| crystal | system | theory | remark | ¹⁷O quadrupolar coupling constant C_Q [MHz] |
|---|---|---|---|---|
| amorphous InGaZnO4 (cooled at 270 K/ps) | O atom (bonded to 2 In and 1 Ga; 3.45 Å from the defect) at interstitial H (charge +1; as a hydroxyl; nearest metals Zn at 2.6 Å, In at 2.6 Å, In at 2.7 Å, Ga at 3.4 Å and Ga at 3.4 Å) | LAK on r2SCAN geometries | such values missed their lab check; a learned potential made the glass | 5.69 |